Computed values

α-quartz silicon dioxide (P3221, #154), platinum incorporated on the silicon sublattice, charge 0, spin 1, about C2 symmetry, nucleus: O with 2 Si at 1.61 to 1.62 Å, 4.22 Å from the atom with the most spin, mean of 2 alike by DFT-HSE06 -> isotropic hyperfine parameter a for ¹⁷O -0.41 MHz, ¹⁷O anisotropic HFCC A_aniso (A∥ = A_iso + 2A_aniso) -1.54 MHz, ¹⁷O quadrupolar coupling constant C_Q -4.82 MHz, EFG asymmetry parameter η 0.38, net spin within the atom's Voronoi cell 0.015 electrons, PAW-sphere p spin population of the atom 0.013 electrons